First-principles data

## interstitial O near SiO2 on polar Al0.25Ga0.75N faces, 2.4 Å into the Al0.25Ga0.75N from interface 2, the N face, (000-1), of Al0.25Ga0.75N against SiO2, bonded to 2 Al + 2 Ga at charge +2, bonded to 2 Al + 1 Ga at charge -2
HISS results
remark: one site in one model; a metastable level in HSE06; the same calculation in HSE06 missed its lab check
thermodynamic charge transition level ε(0/-1) referenced to the Al0.25Ga0.75N valence band maximum: 3.32 eV

## N dangling bond (backed by two Si) with added F near the interface of Si3N4 on the polar faces of Al0.25Ga0.75N, interface 2, Al0.25Ga0.75N (000-1) (N face)/amorphous Si3N4, d = 1.8 Å into the Si3N4
HISS results
remark: one site in one model; one charge is only metastable; the glass itself may hold the carrier; a lower structure may be missing; the passivant doesn't stay bonded at the defect; the defect moves or rebonds away from this site; a nearby site is lower; a lower state of another sort isn't counted; the same calculation in HSE06 missed its lab check
thermodynamic charge transition level ε(-1/-2) referenced to the Al0.25Ga0.75N valence band maximum: -0.29 eV